DFT results

crystal  case  functional  result
polar orthorhombic (Pca21) Hf0.5Zr0.5O2 with Y on 6.25% of the cation sites, Ga on 6.25% of the cation sites and compensating vacancies on 3.12% of the O sites  stress-free, one quasi-random Hf14Zr14Y2Ga2O62 cell  r2SCAN+rVV10  mean Born effective charge on Y atoms 3.95 e; mean Born effective charge on Hf atoms 5.16 e; mean Born effective charge on Zr atoms 5.26 e; mean Born effective charge on Ga atoms 3.43 e; mean Born effective charge on O atoms -2.59 e
Y,F-codoped monoclinic ZrO2 (P21/c) with Y on 12.5% of cation sites and F on 6.25% of anion sites  fully relaxed Zr28Y4O60F4 supercell, one special quasi-random structure  r2SCAN+rVV10  mean Born effective charge on Y atoms 3.94 e; mean Born effective charge on Zr atoms 5.22 e; mean Born effective charge on O atoms -2.60 e; mean Born effective charge on F atoms -1.52 e
monoclinic (P21/c) ZrO2 with Y on 6.25% of the cation sites, compensating vacancies on 1.56% of the O sites and uncompensated vacancies on 3.12% of the O sites  stress-free, one quasi-random Zr30Y2O61 cell  r2SCAN+rVV10  mean Born effective charge on Y atoms 3.91 e; mean Born effective charge on Zr atoms 5.16 e; mean Born effective charge on O atoms -2.67 e
Y-doped tetragonal (P42/nmc) Hf0.5Zr0.5O2 with Y on 12.5% of cation sites and compensating vacancies on 3.12% of O sites  fully relaxed Hf14Zr14Y4O62 supercell, one special quasi-random structure  r2SCAN+rVV10  mean Born effective charge on Y atoms 3.97 e; mean Born effective charge on Hf atoms 5.23 e; mean Born effective charge on Zr atoms 5.35 e; mean Born effective charge on O atoms -2.64 e